Simulation summary

Formula	System	Method	Remark	Core-level Sc 2p binding-energy shift (relative to Sc on Si's site at charge -1) [eV]
4H-SiC	F-on-C substitution paired with a Sc-on-Si substitution, 4H polytype, charge 0, on the C site with 4 Si at 1.89 Å and the Si site with 4 C at 1.89 to 1.90 Å, atom: Sc with 1 F at 2.01 Å and 3 C at 2.11 to 2.12 Å, part of the defect	PBEsol ΔSCF on r2SCAN geometries	such values missed their lab check, which had only other elements	0.98